Computed values

F-covered bixbyite In2O3(111) with 3.4 F atoms per nm², ligand transfer F* + GaCl3 → Cl* + GaFCl2, which hands Cl to a top In atom (originally bonded to 3 O and 3 F), surface unit cell of 1.78 nm² by rev-vdW-DF2//r2SCAN+rVV10 (remark: r2SCAN+rVV10 missed its lab check on barriers; a higher saddle may lie on the way) -> E_TS − E_separated reactants -0.39 eV, reverse activation barrier relative to the adsorbed products 1.45 eV
α-AlF3(01-12) at the hexacoordinated surface site, reaction Al(Me2amd)* + F* + H(Me2amd)(g) → Al(Me2amd)2* + HF(g) (Me2amd = N,N'-dimethylacetamidinate) at a top Al atom (originally bonded to 6 F), surface unit cell of 1.92 nm² by rev-vdW-DF2//r2SCAN+rVV10 (remark: not checked against measurements; a state may be metastable) -> reaction energy ΔE for taking up the ligand 1.72 eV
the aqueous cleavage of the Si-Si bond of SiF3-Si(SiH3)2GeH3 (a cluster model of SiGe) by OH⁻, 3 further explicit waters, etchant at 1 mol/L, an alternative to the lowest path found, associative path by ωB97M-V/SMD//B3LYP-D4 (remark: this method missed its lab check; rough, as a constrained structure stands in for a saddle) -> effective activation Gibbs energy at 25 °C (maximum rise above the lowest preceding minimum, reactants included) 46.5 kJ/mol
regular C-C bond with added H and OH near the interface of SiO2 on the polar faces of 4H-SiC (model 4), depth 1.1 Å in the 4H-SiC, SiO2 on Si-face (0001), interface 1 by HISS (remark: one site in one model; a lower structure may be missing; the passivant doesn't stay bonded at the defect; the defect moves or rebonds away from this site; its depth differs with its charge; the same calculation in HSE06 missed its lab check) -> (0/-1) charge transition level above the VBM of 4H-SiC 2.69 eV, (-1/-2) charge transition level above the VBM of 4H-SiC 3.12 eV
amorphous HfO2 with 6.7 OH per nm², Cl atom (bonded to Si; accepting an H bond from O) of intact adsorbed SiMeCl3, coverage 0.84 per nm² by PBEsol ΔSCF on r2SCAN+rVV10 geometries (remark: not checked against measurements; one small patch, and a learned potential made the glass; at best metastable, as a reacted form is lower; a bond of the surface opens) -> core-level Cl 2p3/2 binding-energy shift (relative to Cl bonded to Si in gaseous SiMeCl3) -1.97 eV
amorphous In-Ga-Zn oxide (In:Ga:Zn = 3:1:1), O atom (bonded to 3 In and 1 Zn; 3.05 Å from the defect) at an O vacancy with one H 2.2 Å away (charge -1; as H on metal; the missing O was bonded to 2 In and 1 Zn; the metals nearest to the vacant site are In at 1.6 Å, Zn at 1.7 Å, In at 2.4 Å, Ga at 3.3 Å and In at 3.5 Å) by LAK on r2SCAN geometries (remark: such values missed their lab check; a learned potential made the glass; it may ionize in a larger cell; metals trap two of the electrons, and in HSE06 such forms are almost never as stable as charge +1) -> electric quadrupole coupling constant C_Q of the O-17 nucleus -3.23 MHz
Zn2SnO4 (P4122) containing 7.7×10²⁰ cm⁻³ substitutional Mo on Zn sites (3.12% site fraction), periodic supercell, dopant charge state q = 0, site next to 6 O, undoped r2SCAN cell parameters, SOC not included by DFT (r2SCAN) (remark: the same calculation in HSE06 missed its lab check) -> E_F − E_V 2.974 eV, doping-induced increase in optical bandgap 0.961 eV, optical m* for n-type carriers 0.407 mₑ, unscreened plasma frequency 1.62 eV
C5H5N on a pristine ZrN(100) surface, molecularly adsorbed at 0.73 per nm² by rev-vdW-DF2 -> shortest N(adsorbate)-Zr(surface) bond length 2.21 Å
MFM capacitor at V = 0 (film: Pca21 HfO2 (001), both electrodes: IrO2 (100) with O termination), 8 cation planes thick, rutile IrO2 strained to fit the film, abrupt single-domain model, polarization counted from cubic fluorite, polarized from bottom to top, with one O moved from the film's outermost layer into the electrode at the top interface, one per 79 Å², neutral cell, planes counted from the interface that the polarization points away from by r2SCAN+rVV10 (remark: not checked against measurements; the electrode is strained by up to 5.1%; the film became distorted at an interface) -> LDOS at E_F (cation plane 1) 0.063 per eV per cation, LDOS at E_F (cation plane 2) 0.0040 per eV per cation, LDOS at E_F (cation plane 3) 0.00051 per eV per cation, LDOS at E_F (cation plane 4) 3.6e-05 per eV per cation, LDOS at E_F (cation plane 5) 1.7e-05 per eV per cation, LDOS at E_F (cation plane 6) 0.00016 per eV per cation
a-Sc2O3, one Kr atom, at one cell's bottleneck, in a ring of 5 Sc and 5 O atoms, centred 1.16 Å from the nearest atom of the undisturbed glass, closest contact Kr to O 2.52 Å by r2SCAN+rVV10 (remark: not checked against measurements; a learned potential made the glass; bonds of the glass change; a lower path may be missing) -> activation energy for permeation, from the gas phase to the top of the easiest path through the glass 5.21 eV, E_TS − E_min for diffusion (TS: highest point of the easiest path through the glass, min: lowest-energy site) 3.99 eV, ΔE_ZPE for the barrier to permeation 0.02 eV
InAlP2 [P-4m2], B on P's site by DD-RSH-CAM (remark: a further charge may be stable) -> maximum stable charge state 0.00 e, lowest stable charge state q -2 e
adsorbate-free Ir(111), Ir atom (bonded to 5 C, and to 3 Ir of the surface) of intact adsorbed (1,3-cyclohexadiene)(methylcyclopentadienyl)iridium, 0.98 nm⁻² coverage by r2SCAN+rVV10 (remark: partly dissociated, with a bond stretched by over 18%) -> shortest Ir–C bond length 2.11 Å, length of the longest iridium–carbon bond 2.23 Å, shortest bond length Ir-Ir (to the surface) 2.55 Å, longest bond length Ir-Ir (to the surface) 2.80 Å, vertical distance above the highest heavy atom of the adsorbate-free surface 2.1 Å
gaseous Mg(iPr)2, name: diisopropylmagnesium by binary-encounter-Bethe (BEB) theory on Hartree-Fock orbitals with an ωB97M-V threshold (remark: not checked against measurements) -> total ionization cross section at an incident electron energy of 50 eV 19.5 Å², total ionization cross section at an incident electron energy of 70 eV 20.2 Å², total ionization cross section at an incident electron energy of 100 eV 19.3 Å², total ionization cross section at an incident electron energy of 200 eV 14.9 Å², total ionization cross section at an incident electron energy of 500 eV 8.56 Å², total ionization cross section at an incident electron energy of 1000 eV 5.14 Å²
In-Ga-Zn oxide (amorphous, 1:3:6 metal atomic ratio), O atom (neighbours Ga at 1.94 Å (which has 4 O), Zn at 1.96 Å (4 O), Zn at 1.97 Å (4 O), Zn at 2.01 Å (3 O); 2.57 Å from the defect) at an O vacancy (charge +2; the missing O was bonded to 4 Zn; nearest metals Zn at 2.4 Å, Zn at 2.8 Å, Zn at 3.0 Å, Zn at 3.1 Å and Ga at 3.6 Å) by LAK with a full core hole on r2SCAN geometries (remark: such values missed their lab check; a learned potential made the glass; includes a lasting rearrangement of the glass) -> shift in the O K-edge absorption threshold with respect to the same atom without the defect -0.09 eV, shift in the center of gravity of the O K-edge absorption relative to the same atom without the defect -0.25 eV
In-Ga-Zn oxide (amorphous, 1:2:1 metal atomic ratio), nearest metal to an H on metal at an O vacancy holding one H (charge -1; with two electrons trapped on metals) by HSE06 on r2SCAN geometries (remark: such values missed their lab check; a learned potential made the glass; some sites may ionize in a larger cell; some sites aren't minima in HSE06; some sites include a lasting rearrangement of the glass; most sites are probably less stable than at charge +1) -> average absolute value of e²qQ/h (C_Q) for ⁷¹Ga at 15 such sites occupied by gallium 20.1 MHz, minimum magnitude of C_Q(⁷¹Ga) over 15 such Ga sites 8.1 MHz, max abs(C_Q) of ⁷¹Ga for 15 sites with Ga as that atom 35.1 MHz, 1σ width of the distribution of ⁷¹Ga quadrupolar coupling magnitudes C_Q over 15 sites where that atom is gallium 7.6 MHz, average magnitude of ⁷¹Ga C_Q in GaO_3H_1 environments (9 sites) 21.9 MHz, average magnitude of ⁷¹Ga C_Q in GaO_4H_1 environments (6 sites) 17.3 MHz
reaction in which peracetic acid oxidizes the Si–Sn bond of the SiGeSn model cluster SiH3–SnH3 in water, 3 further explicit waters, etchant at 1 mol/L, a second alternative to the lowest path found, multistep oxidation by LC-ωPBE-D3(BJ)/SMD//B3LYP-D4 (remark: this method missed its lab check; rough, as a constrained structure stands in for a saddle) -> effective activation Gibbs energy at 25 °C (maximum rise above the lowest preceding minimum, reactants included) 136.4 kJ/mol
rutile TiO2, hydrogen–magnesium complex (H_i–Mg_Ti), charge -1, C1 symmetry, local vibrational mode: the highest of 2, mainly a stretch of O-H by RPBE at r2SCAN's lattice (remark: the perfect host has unstable modes in r2SCAN) -> ω_harm 3465 cm-1
Cu [Fm-3m, No. 225], Zn randomly substituted for Cu, 25.0 defects per 100 lattice sites by r2SCAN on PBEsol geometries -> rough proportion of the projected density of states (PDOS) at the Fermi energy due to copper 83 %, rough proportion of the projected density of states (PDOS) at the Fermi energy due to zinc 17 %
HfB2 [P6/mmm, No. 191], zinc on the hafnium site (Zn_Hf), chemical-potential range limited by precipitation of the pure elements or by vacancies forming spontaneously, without other compounds as competing phases by DFT (r2SCAN) (remark: not checked against measurements; may not be converged with the cell's size) -> heat of solution of bulk zinc at the Hf-rich limit 4.63 eV, heat of solution of bulk zinc at the B-rich limit 1.42 eV
zinc-blende GaAs [F-43m], interstitial W, charge +3, spin 3/2, about Td symmetry, nucleus: Ga with 4 As at 2.43 to 2.51 Å, 4.73 Å from the atom with the most spin, mean of 12 alike by hybrid DFT (HSE06) (remark: the isotropic part lacks core polarization) -> gallium-69 hyperfine parameter along the principal axis of weakest coupling 1.81 MHz, middle principal value of A(⁶⁹Ga) by magnitude 1.86 MHz, ⁶⁹Ga principal hyperfine coupling constant (largest in magnitude) 2.95 MHz
amorphous InGaZnO4 with a low mass density of 5.24 g cm⁻³, O atom (bonded to 4 In; 3.48 Å from the defect) at an O vacancy with one H 2.6 Å away (charge -1; as H on metal; the missing O was bonded to 2 In and 2 Zn; the metals nearest to the vacant site are In at 1.6 Å, In at 2.0 Å, Zn at 2.2 Å, Zn at 2.3 Å and Ga at 3.4 Å) by DFT (r2SCAN) (remark: not checked against measurements; a learned potential made the glass; metals trap two of the electrons, and in HSE06 such forms are almost never as stable as charge +1; without the cell's charged background, about 0.2 eV higher per unit of positive charge; with the core hole its sign may differ) -> O 1s XPS binding energy shift (initial-state approximation) referenced to the mean of all O sites in the defect-free film -0.42 eV, initial-state contribution to the O 1s binding energy shift, referenced to the same atom with no defect present -0.12 eV
gallium zinc oxide (amorphous, 1 Ga per 1 Zn), O atom (bonded to 2 Ga and 1 Zn; to 2 Ga and 2 Zn without the defect; 3.40 Å from the defect) at interstitial H (charge -1; as H on metal; nearest metals Zn at 1.6 Å, Zn at 2.2 Å, Zn at 2.4 Å, Zn at 2.8 Å and Ga at 2.8 Å) by DFT (r2SCAN) (remark: not checked against measurements; a learned potential made the glass; usually not the lowest form at this charge; includes a lasting rearrangement of the glass; without the cell's charged background, about 0.2 eV higher per unit of positive charge; with the core hole its sign may differ) -> O 1s XPS binding energy shift (initial-state approximation) referenced to the mean of all O sites in the defect-free film -0.02 eV, initial-state contribution to the O 1s binding energy shift, referenced to the same atom with no defect present -0.12 eV
reaction ScCp2Cl* → ScCpCl* + (Cp)* on Sc/Si-terminated ScSi(010) (axes c < a < b) by optB88-vdW//rev-vdW-DF2 (remark: this method puts whole depositions too far uphill) -> ΔE_r (each adsorbed species calculated separately) -0.04 eV
freestanding (100)-oriented Hf0.5Zr0.5O2 thin film 6 cation layers thick, cut from the ferroelectric orthorhombic Pca2_1 phase, polar axis c, Hf and Zr in alternate planes, 1×2 cell, bare, doped with 1 Y for Hf and 1 interstitial H per 51 Å² cell, dopants in the outermost cation layer at the face with the lower vacuum level before doping by one-shot HSE06 on r2SCAN+rVV10 orbitals and geometries (remark: not checked against measurements; the doped film is only metastable) -> Y incorporation energy (sources: bixbyite Y2O3 and H2O, sink: monoclinic HfO2) -1.313 eV per Y